DFT results

Within r2SCAN+rVV10, the etch step (*O)3SiCl + HF(g) → (*O)2SiClF + *OH (HF breaking the Si-O back bond) on hydroxylated α-cristobalite SiO2(101) (4.9 OH/nm², single silanols) (in-plane cell area of 1.63 nm²) (remark: charges from the smooth valence density) is found to have a QTAIM charge of the reacting Si atom in the transition state of 3.18 e, a QTAIM charge of the reacting O atom in the transition state of -1.55 e, a QTAIM charge of the reacting F atom in the transition state of -0.80 e and a QTAIM charge of the reacting H atom in the transition state of 0.70 e.

The reaction [CHO2]* + HfCl4 → Cl* + [CHO2]HfCl3 at a full inhibitor layer of HCOOH (bound by HCOOH + NH2* → CHO2* + NH3; 4.3 per nm²) on amorphous Si3N4 with 4.3 NH2 and 4.3 NH per nm² (1.16 nm² cell) was studied in r2SCAN+rVV10 (remark: one patch of a glass that a learned potential made; the slab has a lower form), where its q_Bader of the reacting Si atom at the transition state equals 3.13 e, its q_Bader of the reacting O atom at the transition state equals -1.37 e, its q_Bader of the reacting Hf atom at the transition state equals 2.49 e and its q_Bader of the reacting Cl atom at the transition state equals -0.74 e.